HSE06 with spin-orbit coupling run on Ag2HgSnTe3S in Cm, No. 8 finished: HSE06 lowest direct band gap minus fundamental band gap, both including spin–orbit coupling = 0.02 eV
r2SCAN meta-GGA run on SrCaCuGe3 in Fmmm finished: V/N = 22.7 A^3/atom
PBEsol+DMFT at 600 K run on Li4Mo3O8 in C2, No. 5 finished: relative DMFT spectral weight of the magnetic ions at the poorer gap edge (taken as 0 for no gap or a gap set by a wide band) = 0.00 %
r2SCAN meta-GGA run on Ni3Cu2Ga in P4/mmm, No. 123 finished: bulk modulus = 191 GPa
HSE06 hybrid DFT run on CaY2Te4 in P2/m, No. 10 finished: calculated band gap E_g = 1.29 eV
r2SCAN meta-GGA run on (101)-oriented Y3HfN4 surface in C2/m, No. 12 finished: surface formation energy = 1.26 J m-2
r2SCAN+U run on Cs2Ni3F8 in C2/m, No. 12 finished: crystal density = 4.43 g/cm³, energy above the lowest-energy combination of other phases = 50 meV per atom
r2SCAN+U run on Sr2MnReO6 in C2/m, No. 12 finished: formation energy = -2.58 eV/atom
r2SCAN meta-GGA run on LaBiO3 in R3c, No. 161 finished: shear modulus = 18 GPa, Young's modulus (Y) = 48 GPa
r2SCAN meta-GGA run on Tc3Pd in P63/mmc, No. 194 finished: V/N = 14.3 A^3/atom
r2SCAN meta-GGA run on LiCuIn2S4 in I-4, No. 82 finished: magnetic moment = 0.00 μB per atom
r2SCAN meta-GGA run on (010)-oriented Ti2V3C4 surface in C2/m, No. 12 finished: electron work function = 3.95 eV
r2SCAN meta-GGA run on ZnSn2O5 in Cmcm finished: V/N = 13.1 A^3/atom
HSE06 hybrid DFT run on Zn3MnS4 in I-42m, No. 121 finished: calculated minimum direct band gap = 3.28 eV
r2SCAN meta-GGA run on SrLaIn in Pnma, No. 62, spin polarisation off finished: crystal density = 5.40 g/cm³, cohesive energy (E_coh) = 3.21 eV/atom, electronic DOS g(E_F) = 0.095 per eV per atom
HSE06 hybrid DFT run on Ag3Hf2F14 in P-1, No. 2 finished: calculated band gap E_g = 2.87 eV